DFT results

one-shot HSE06 on r2SCAN+rVV10 orbitals and geometries predicts that a free-standing (112) film of 6 cation layers cut from anatase (I41/amd) TiO2 (with 1 × (O added as a peroxide) on each face per 29 Å² cell) (remark: not checked against measurements; these methods wrongly put other TiO2 phases below rutile) has a relative energy (bulk P42/mnm rutile plus free O2 at 0 K taken as zero) of 266.5 meV per cation and an energy of the bulk counterpart above bulk rutile (P42/mnm) of -90.5 meV per cation.